## a-InGaZnO (In:Ga:Zn = 1:4:1), Ga atom (bonded to 4 O; 3.10 Å from the defect) at interstitial H (charge +1; as a hydroxyl; nearest metals Ga at 2.3 Å, Ga at 2.4 Å, Zn at 2.5 Å, Zn at 2.6 Å and Ga at 3.1 Å)
r2SCAN meta-GGA results
remark: not checked against measurements; a learned potential made the glass; without the cell's charged background, about 0.2 eV higher per unit of positive charge; with the core hole its sign may differ
initial-state Ga 1s core-level shift (CLS) from the mean Ga binding energy in the defect-free film: 0.03 eV
change in the atom's initial-state Ga 1s binding energy on introducing the defect: 0.14 eV